NiPdSi2 in P21, +1.5% biaxial strain in the (100) plane
functional: DFT (PBEsol)
V/N: 12.8 A^3/atom